Calculated properties

hybrid DFT (HSE06) gives SnS8F2 (P1) a computed bandgap of 3.21 eV.